We ran DFT-LDA on a Zr<sub>2</sub>Si(101) slab [I4/mcm, #140] (10.3 Å slab) (remark: doubtful: it includes the strain energy of another functional's geometry) and found that its specific surface energy is 2.27 J/m^2.

We ran PBE+D3 on a neutral S-site vacancy (site 1 of 5) in Sn<sub>3</sub>S<sub>5</sub>Se [P3m1, #156] (36-atom host supercell, chemical potentials taken from the elemental phases) (remark: doubtful: it includes the strain energy of another functional's geometry) and found that its formation energy is 1.60 eV.

We ran PBE+D3(BJ) on Ga substituting for Sn in TiSnS4 [P2/m] (1 in 4) and found that its lattice parameter along the a axis is 5.489 Å, its lattice constant b is 3.504 Å, its lattice parameter c is 6.223 Å, its average nearest-neighbor distance at the 6-coordinate dopant site is 2.475 Å and its relative change in volume per atom is -2.552 %.

When a neutral Nb-on-W antisite (next to 3 S and 3 Se) in Nb2W2S5Se3 [P3m1] (48-atom cell, from the pure elements) is calculated with PBE+D3(BJ), the formation energy is -0.80 eV.